[r2SCAN] cubic AuZn(001) surface (P2_13, no. 198), 10.0 Å thick film: density of states within about 0.2 eV of the Fermi level = 0.282 states/eV per atom
[HSE12s] cubic AgCuSn(110) surface (F-43m, no. 216), 8.6 Å thick film (remark: doubtful): density of states within about 0.2 eV of the Fermi level = 0.254 states/eV per atom
[HSE06] tetragonal CaAu2GaGe(100) surface (P4/nmm, no. 129), 8.6 Å thick film (remark: doubtful): density of states within about 0.2 eV of the Fermi level = 0.392 states/eV per atom
[r2SCAN+SOC] tetragonal Mg3IrAu2(110) surface (P4/mmm, no. 123), 6.6 Å thick film (remark: doubtful): density of states within about 0.2 eV of the Fermi level = 0.389 states/eV per atom